First-principles data

At the RPBE//rev-vdW-DF2 level, Ti(NH2)F4* → Ti(HF)(NH)F3* on N/Ti-terminated TiN(100) (remark: no saddle, and the path may rise further) shows an energy of the proposed path's top above the adsorbed reactant of 1.67 eV.

According to RPBE ΔSCF on r2SCAN+rVV10 geometries, a C atom (bonded to 2 O and C) of intact adsorbed CF3COOH on adsorbate-free Cu(111) (surface coverage 1.14 nm⁻²) (remark: its lab check passed, but had no case like this) has a core-level C 1s binding energy (from the Fermi level, calibrated to one measured line) of 287.57 eV.

At the transition-state theory on RPBE level, a single Cu adatom on Co(0001) with 0.25 ML Cr substituted into the top layer (remark: not checked against measurements; the added element's arrangement is assumed) shows a rate per path of hopping in the easiest direction (25 °C) of 1.4e+07 s⁻¹, a rate per path of hopping in the easiest direction (100 °C) of 1.6e+08 s⁻¹, a rate per path of hopping in the easiest direction (250 °C) of 2.3e+09 s⁻¹ and a rate per path of hopping in the easiest direction (400 °C) of 1e+10 s⁻¹.

At the scalar-relativistic MP2 level, the Cl–I pair (neutral atoms, isolated) (different orbitals for different spins, lowest state found) (remark: unlike r2SCAN's) shows a net number of unpaired spins (0.9 Å apart) of 0.00.

At the r2SCAN level, O on N's site next to interstitial O in beta-Si3N4 (P63/m) (charge -3, on the N site with 3 Si at 1.73 to 1.74 Å, atom: Si with 2 O at 1.76 to 1.78 Å, 3 N at 1.84 to 2.02 Å and 1 Si at 2.34 Å, 1.3 Å from the defect) shows a Bader charge of Si (ground state) of 2.96 e and a change in the Bader charge of Si (from the perfect crystal) of -0.12 e.

At the r2SCAN-D4//ωB97X-D3(BJ) level, the gas-phase dissociative electron attachment e⁻ + SiH(NMe2) → SiH⁻ + NMe2 (remark: not checked against measurements) shows a thermochemical threshold energy at 0 K of 2.40 eV.

According to r2SCAN+rVV10, a shorted capacitor of wurtzite Al0.67Sc0.33N (0001) between B-ended ZrB2(0001) electrodes (8 cation planes thick, ordered alloy with zigzag chains of the rarer cation, AlB2-type ZrB2 strained to fit the film, abrupt single-domain model, at the interface that the polarization points away from) (remark: not checked against measurements) has a distance from the film's outermost cations to the electrode's first plane of 2.24 Å, a buckling of the electrode's first plane of 0.48 Å, a Bader charge of the nearer half of the electrode of 5.01 e/nm², a mean Bader charge of the film's outermost N of -2.18 e and a greatest height of the film's N beyond its outermost cations of 0.49 Å.

According to r2SCAN ΔSCF on HSE06 geometries, a Hf atom (bonded to 6 O at 1.97 to 2.30 Å; 2.1 Å from the defect's centre; 4.0 Å into the orthorhombic Hf0.5Zr0.5O2 from the interface) at an O vacancy (charge 0; 5.7 Å into the orthorhombic Hf0.5Zr0.5O2 from the interface) in a stack of amorphous SiO2 with an orthorhombic Hf0.5Zr0.5O2(100) overlayer (remark: atoms' shifts narrowly missed their lab check; one small model of the interface; the alloy is an ordered stand-in; the frozen core made Hf's shifts 21% too large in test molecules) has a core-level Hf 4f binding-energy shift (relative to the mean line inside the orthorhombic Hf0.5Zr0.5O2 without the defect) of -0.76 eV.

At the harmonic transition-state theory on optB88-vdW//rev-vdW-DF2 level, the reaction Mo(N(CH3)2)N* → Mo(N(CH3)2)* + N* on Mo/N-terminated β-Mo2N(001) (remark: the same calculation in rev-vdW-DF2 missed its lab check on barriers) shows a log10 of the forward rate constant in s⁻¹ (200 °C) of 0.3, a log10 of the forward rate constant in s⁻¹ (300 °C) of 2.5, a log10 of the forward rate constant in s⁻¹ (400 °C) of 4.1 and a log10 of the backward rate constant in s⁻¹ (300 °C, per site at unit coverages) of 6.3.

At the r2SCAN+rVV10 with PBEsol's Born charges and ε∞ level, the layered Ruddlesden-Popper perovskite Ba3Hf2O7 (film with +2% biaxial strain in the (001) plane, I4/mmm symmetry, ideal Ruddlesden-Popper frame with a ≤ b, single-domain state at constant strain and 0 K) (remark: not checked against measurements; functionals give different space groups) shows a permittivity between fields of ±1 MV/cm (normal to the film) of 19.0, a polarization induced by 1 MV/cm (normal to the film) of 1.59 μC/cm² and an energy density stored at 1 MV/cm (normal to the film) of 0.80 J/cm³.

At the PBE0-D3(BJ)/SMD//B3LYP-D4 with no outer waters level, the aqueous conversion of [Hf(C2H3O2)(OH)3(H2O)2] (distorted octahedral, singlet, ligand bound by 1 carboxyl O) to [Hf(C2H3O2)(OH)3(H2O)] (octahedral, singlet, ligand bound by 2 carboxyl O) (balanced by liquid water; ligand, in any protonation state: acetate) (remark: not checked against measurements) shows a standard Gibbs energy change at 25 °C of 4.0 kJ/mol.

At the r2SCAN level, a free-standing 1.78 nm thick (110) film of Mo (Im-3m) (8 atomic layers, with 7.1 F atoms/nm² adsorbed in an ordered layer on the top face, 300 K, current along [001]) (remark: not checked against measurements) shows a ballistic conductance per width (Fermi level shifted by -0.2 eV) of 23.7 G₀/nm, a ballistic conductance per width (Fermi level shifted by -0.1 eV) of 24.2 G₀/nm, a ballistic conductance per width (Fermi level shifted by +0.1 eV) of 23.2 G₀/nm and a ballistic conductance per width (Fermi level shifted by +0.2 eV) of 24.0 G₀/nm.

According to PBEsol ΔSCF on r2SCAN geometries, a nearest-neighbor P_Ge–N_Ge pair in germanium-I (at the measured lattice, charge 0, atom: P with 3 Ge at 2.36 Å, part of the defect) (remark: such values missed their lab check, which had only other elements; one k-point can split like atoms by about 0.3 eV; less sure, as charge may have moved towards the hole) has a core-level P 2p binding-energy shift (relative to P on Ge's site at charge +1) of -1.10 eV.

At the HISS + one-dimensional multiphonon theory with HSE06 coupling level, Sc_Si in quartz (silica) (P3221, No. 154) (spin-polarized, total moment 2 μB at charge state +1 and 1 μB at charge state 0, not the lowest-energy structure but a metastable one at charge state +1) (remark: the same atoms are lower as another defect; the carrier changes its orbital on the way; from an extrapolated curve; such values missed their lab check badly, and real capture can be far faster) shows a direct multiphonon capture cross-section at 300 K (hole capture at charge 0) of 5e-15 cm².

According to RPBE + defect scattering theory, Ti on W's site in WSi2 (I4/mmm) (remark: not checked against measurements; only the initial slope, as a whole at.% may add far less; may not be converged with the cell's size) has a residual resistivity in the dilute limit (averaged over directions) of 50.4 μΩ cm per at.%.

According to r2SCAN, an O atom (bonded to 2 In, 1 Ga and 1 Zn; to 2 In and 1 Zn without the defect; 3.58 Å from the defect) at interstitial H (charge +1; as a hydroxyl; nearest metals Zn at 2.4 Å, Zn at 2.4 Å, In at 2.7 Å, In at 2.7 Å and In at 2.7 Å) in reduced-density amorphous InGaZnO4 (ρ = 5.24 g cm⁻³) (remark: not checked against measurements; a learned potential made the glass; without the cell's charged background, about 0.2 eV higher per unit of positive charge; with the core hole its sign may differ) has an initial-state O 1s binding-energy shift (relative to its element's mean in the defect-free film) of 0.30 eV and an initial-state O 1s binding-energy shift (relative to the same atom without the defect) of 0.71 eV.